Computed values

intermetallic Ti12NiAl3 (P4/mmm), neutral vacancy on the Ti sublattice (VTi) (site 4 of 5), calculated in a cell of 32 atoms / HSEsol / density of states within about 0.4 eV of the Fermi energy: 0.865 states/eV per atom
intermetallic ScCu4In (F-43m), substitutional Zn on the Cu site (ZnCu), substituted fraction x = 1/16 / DFT (PBEsol) / substitution energy E_sub: 0.17 eV
intermetallic PtPdZn4 (C2/m) / r2SCAN+SOC / density of states within about 0.2 eV of the Fermi energy: 0.269 states/eV per atom
(10-10)-oriented intermetallic Y3Rh2NiIn3 surface (P-62m), 12.8 Å thick film / HISS / density of states within about 0.2 eV of the Fermi energy: 0.519 states/eV per atom
wolframite-type magnesium molybdate, substitutional Sc on the Mg site (ScMg), substituted fraction x = 1/4 / DFT (PBEsol) / net magnetic moment of the simulation cell (spin only): 1 μ_B / maximum local spin moment: 0.320 μ_B
Y4RuCu3 (P4/mmm), (110) surface, 7.2 Å film / DFT-LDA / theoretical band-gap energy: 0.00 eV
MgV4GaC2 (magnesium vanadium gallium carbide) (P-6m2), (11-20) slab, 4.4 Å thick film / hybrid DFT (HSE06) / workfunction: 3.80 eV
Li2AlGaTe4 (lithium aluminum gallium telluride) (I-4) / DFT (PBEsol) / average electron effective mass: 0.49 m_e
MgZnS2 (Pmn21), (110) surface, 10.1 Å film / DFT (r2SCAN) / theoretical smallest direct gap: 3.357 eV
TaW3Se5Te3 (P3m1), neutral vacancy on the Se sublattice (VSe) (site 2 of 5), 48-atom simulation cell, with respect to the elemental phases / r2SCAN+rVV10 / formation enthalpy: 3.83 eV
La2Cu2SO3 (R-3m) / GW (G0W0 from r2SCAN) / median optical transition energy E_med: 6.668 eV
(010)-oriented Ga2Al3P4As surface (Imm2), 5.8 Å thick film / DFT (PBEsol) / E_vac − E_VBM: 5.48 eV
(111)-oriented fluorite-type AuGa2 surface, 7.0 Å thick film / DFT (r2SCAN) / density of states within about 0.2 eV of the Fermi energy: 0.388 states/eV per atom
Ti2W2AlC3 (titanium tungsten aluminum carbide) (P63mc) / AM05 / density of states within about 0.4 eV of the Fermi energy: 0.283 states/eV per atom
intermetallic Hf6MnSn2 (P-62m), substitutional Ga on the Sn site (GaSn), substituted fraction x = 1/6 / PET-OMAD-S (machine-learned potential) / substitution energy E_sub: 0.12 eV
intermetallic Pd3Ag5 (Cmmm), substitutional In on the Ag site (InAg) (site 2 of 3), substituted fraction x = 1/20 / r2SCAN+SOC / density of states within about 0.4 eV of the Fermi energy: 0.319 states/eV per atom
intermetallic Mg5Sn2 (Ibam) / DFT (PBEsol) / elastic Debye temperature θD: 212.7 K
BaSrCuSi2O7 (P21) / AM05+U / magnetic moment per atom: 0.08 Bohr magnetons per atom
Sn4Ge2S3Te3 (Pm), Bi substituting for Te (next to 6 Sn), 1 in 6 / N12 / theoretical E_gap (HOMO-LUMO): 0.000 eV
(010)-oriented intermetallic Ca3Zn surface (Pnma), 9.9 Å thick film / DFT (r2SCAN) / mean nearest-neighbour (NN) spacing: 3.057 Å / film thickness measured between the outermost atomic centers: 8.495 Å / separation of the closest pair of atoms: 3.027 Å
V4N2PAs (P-6m2) / HSEsol / density of states within about 0.4 eV of the Fermi energy: 0.481 states/eV per atom
GdLa2O3 (gadolinium lanthanum oxide) (P-3m1), (10-10) slab, 9.2 Å thick film / DFT (PBEsol) / mean nearest-neighbour (NN) spacing: 2.359 Å / film thickness measured between the outermost atomic centers: 7.933 Å / separation of the closest pair of atoms: 2.179 Å
intermetallic CoNiCuAl2 (P3m1) / DFT (PBEsol) / formation energy per atom: -0.28 eV per atom
La2Cu4GeSb3 (P-4m2) / DFT (PBEsol) / cell volume per atom: 20.2 Å³/atom